First-principles data

[r2SCAN molecular dynamics] Si(100)-(2×1), with one H on each dimer atom, one impact of a neutral 50 eV Ar atom, incident at 75° from the normal, on a line that passes 1.61 Å from H 1.4 Å above the top and 0.75 Å from H 1.4 Å above the top, slab at 0 K (remark: one trajectory, not a mean): max. Ar depth relative to the highest host atom (positive below, negative above) = -1.79 Å, minimum projectile–H distance along the trajectory = 1.72 Å, minimum projectile–Si distance along the trajectory = 2.01 Å, energy of the most energetic Si recoil in the target = 1.15 eV, energy of the most energetic H recoil in the target = 2.83 eV